* AuCa₃Ge₂Sn₃ (P31m, no. 157), neutral Sn vacancy, 27 atoms/cell: r2SCAN+SOC density of states within about 0.4 eV of the Fermi energy 0.350 states/eV per atom
* CdGeLi₂ (Fm-3m, no. 225), neutral Cd vacancy, 32 atoms/cell: AM05 density of states within about 0.4 eV of the Fermi energy 0.319 states/eV per atom
* AsCNbTa (P-3m1, no. 164), Ge-for-As substitution, site fraction 1/8: r2SCAN+SOC density of states within about 0.4 eV of the Fermi energy 0.308 states/eV per atom
* AgMg₇Si₄ (P-1, no. 2), small pair separation: r²SCAN density of states within about 0.4 eV of the Fermi energy 0.249 states/eV per atom, pair association energy (negative favors association) 0.102 eV
* B₄Y (P4/mbm, no. 127): WC density of states within about 0.4 eV of the Fermi energy 0.114 states/eV per atom
* As₄La₈PSe₃ (R-3m, no. 166), neutral As vacancy (site 2 of 2), 32 atoms/cell: PBEsol density of states within about 0.4 eV of the Fermi energy 0.469 states/eV per atom
* Ga₂RhSr₆ (P31m, no. 157), neutral Ga vacancy, 27 atoms/cell: HSE12s density of states within about 0.4 eV of the Fermi energy 0.629 states/eV per atom
* MnN₂W (P6₃/mmc, no. 194), neutral N vacancy, 32 atoms/cell: r²SCAN density of states within about 0.4 eV of the Fermi energy 0.289 states/eV per atom, near-EF spin polarization 2.52 %, highest spin moment of any atom 4.216 Bohr magnetons
* A-site-ordered perovskite CaO₁₂Pd₃V₄, Ta-for-vanadium substitution, site fraction 1/8: PBEsol density of states within about 0.4 eV of the Fermi energy 0.427 states/eV per atom, near-EF spin polarization 54.42 %, total magnetization of the cell 7.939 Bohr magnetons, highest spin moment of any atom 0.934 Bohr magnetons
* Pd₁₃Tl₉ (P-3m1, no. 164), neutral Pd interstitial, 44 atoms/cell: BEEF-vdW density of states within about 0.4 eV of the Fermi energy 0.374 states/eV per atom
* Ba₁₁Sr₃ (C2/m, no. 12): r2SCAN+SOC density of states within about 0.4 eV of the Fermi energy 1.737 states/eV per atom
* Ni3Sn-type InNi₃, Bi-for-Ni substitution, site fraction 1/18: PBEsol (remark: doubtful: the average over energy may be far from the value at the Fermi level itself, and can even change the other way) density of states within about 0.4 eV of the Fermi energy 0.946 states/eV per atom
* Cu₄ScY₅ (P4/mmm, no. 123), neutral Cu vacancy (site 1 of 2), 40 atoms/cell: LDA density of states within about 0.4 eV of the Fermi energy 1.059 states/eV per atom
* MoNb₃NiTi (I4/mmm, no. 139): r2SCAN+rVV10 density of states within about 0.4 eV of the Fermi energy 0.914 states/eV per atom
* cubic Laves phase Co₂Y: r²SCAN density of states within about 0.4 eV of the Fermi energy 0.846 states/eV per atom, near-EF spin polarization -58.47 %, highest spin moment of any atom 1.414 Bohr magnetons
* Fe₃IrSc₂ (P6₃/mmc, no. 194): r2SCAN+rVV10 (remark: doubtful: the run may have ended in a false, metastable or unconverged electronic or spin state) density of states within about 0.4 eV of the Fermi energy 0.832 states/eV per atom, highest spin moment of any atom 2.623 Bohr magnetons